First-principles data

| Crystal | Symmetry | System | Theory | Remark | Result |
|---|---|---|---|---|---|
| Ba₂AgSbO₆ | I4/m, tetragonal | (1 0 0) surface plane, 5.6 Å thick layer | HSE03 | - | calculated bandgap 1.24 eV |
| Y₄GeBiSe₂ | P2/m, monoclinic | tin-for-bismuth substitution (Sn_Bi), on 1 of 4 sublattice sites | DFT-r2SCAN | - | substitutional energy 0.38 eV |
| Sb₄Se₃ | C2/m, monoclinic | chlorine-for-selenium substitution (Cl_Se) (site 3 of 3), on 1 of 18 sublattice sites | HSE06+D3(BJ) | - | DOS within ~0.4 eV of E_F 0.171 states/eV per atom |
| wolframite-type GaTaO₄ | P2/c, monoclinic | phosphorus-for-gallium substitution (P_Ga), on 1 of 4 sublattice sites | DFT-r2SCAN | - | unit-cell edge length a 4.626 angstrom; unit-cell edge length b 5.640 angstrom; cell length c 5.067 angstrom; mean distance between the dopant and its 6 nearest neighbours 2.099 angstrom; per-atom volume change ΔV/V_0 3.927 % |
| Pd₇In | I4/mmm, tetragonal | - | DFT-HSE06 | - | calculated bandgap 0.00 eV |
| BaCu₄As₂ | R-3m, rhombohedral | (10-10) surface plane, 6.0 Å thick layer | WC | - | work function φ 3.31 eV |
| TiNb₅Mo₆ | Immm, orthorhombic | neutral titanium-on-molybdenum antisite defect (Ti_Mo) (next to 7 Nb and 1 Ti), 24-site supercell | OFR2 | - | DOS within ~0.4 eV of E_F 0.953 states/eV per atom |
| Zn8SSe7 | P1 | neutral Se vacancy (site 1 of 5), 32-atom cell | DFT-PBEsol | - | calculated largest E_g near the Fermi energy 1.672 eV; calculated HOMO-LUMO gap 1.672 eV |
| beta-ZrSi | Cmcm | Au substituting for Si, 1 in 12 | vdW-DF3-opt1 | - | DOS within ~0.4 eV of E_F 0.418 states/eV per atom |
| PtNi3Al4 | I4/mmm | (100) surface, 10.3 Å film | DFT-HSE06 | - | calculated bandgap 0.00 eV |
| ZrSnSe₄ | I-4, tetragonal | gallium-for-tin substitution (Ga_Sn), on 1 of 5 sublattice sites | DFT-r2SCAN | - | unit-cell edge length a 5.954 angstrom; cell length c 10.86 angstrom; mean distance between the dopant and its 4 nearest neighbours 2.419 angstrom; per-atom volume change ΔV/V_0 -2.651 % |
| NbIr | P4/mmm | (101) surface, 9.1 Å film | DFT-PBEsol | doubtful: the cells may differ in a second way, such as a distortion that only some of them made, so their differences needn't come from the stated change | work function φ 4.71 eV |
| LaFe2 | Fd-3m | neutral O interstitial, 24-atom cell, Fe-rich | DFT-HSE06 | doubtful: it includes the strain energy of another functional's geometry | defect formation enthalpy ΔH_f -1.76 eV |
| Rb₂N₃I | P4/mbm, tetragonal | (1 0 0) surface plane, 15.5 Å thick layer | r2SCAN+D3(BJ) | - | VBM depth below vacuum 5.51 eV |
| Mn5Si3-type Y₅Si₃ | - | lutetium-for-yttrium substitution (Lu_Y) (15-fold site), on 1 of 20 sublattice sites | PET-MAD-S 1.6 (machine-learned potential) | - | substitutional energy 0.16 eV |
| Ga₃As₂Sb | Cmc2₁, orthorhombic | (1 1 0) surface plane, 4.0 Å thick layer | PET-OMat-S (machine-learned potential) | - | surface energy σ 0.37 J m-2 |